Calculated properties

crystal; system; method; remark; result
wurtzite AlN alloyed with Ga and Gd at 16.7% and 16.7% of the cation sites, respectively; fully relaxed Al₃₂Ga₈Gd₈N₄₈ supercell, one special quasi-random structure; r²SCAN+rVV10; not checked against measurements; "a-axis length 3.239 angstrom; unit-cell edge c 5.140 angstrom"
Au adatom on free-standing 1H-MoS₂ monolayer with a θ = 21.8° 5-7 tilt GB featuring S-S bonds; -; r²SCAN+rVV10; this method missed its lab check; "E_ads at the most favorable site, referenced to the isolated atom, positive for binding 1.91 eV; transition-state energy for penetration relative to the free atom -0.74 eV; relative energy of the deepest site (zero: Au atom in its bulk) 1.90 eV; transition-state energy for passing through the sheet, relative to bulk Au 3.07 eV; energy at the most stable site relative to an adatom on the pristine sheet -0.87 eV; ΔETS for passing through the sheet (ref. adatom on pristine sheet) 0.30 eV"